First-principles data

Crystal  Symmetry  Case  Functional  Remark  e²qQ/h for ²⁵Mg [MHz]  Quadrupolar asymmetry parameter η_Q  Spin density integrated over the atom's Voronoi cell [electrons]
B1 magnesia  -  Tc_{Mg}, charge +1, spin 1, about D4h symmetry, nucleus: Mg with 6 O at 2.07 to 2.14 Å, 3.02 Å from the atom with the most spin, mean of 8 alike  HSE  -  -1.40  0.83  0.002
θ-aluminium oxide  C2/m  Mg_{Al}–Si_{Al} center, charge -1, spin 1/2, on the Al site with 4 O at a mean 1.77 Å and the Al site with 6 O at a mean 1.93 Å, about C1 symmetry, nucleus: Mg with 6 O at 2.00 to 2.13 Å, part of the defect, 3.36 Å from the atom with the most spin  HSE  this charge is never the stable one  -5.01  0.43  0.000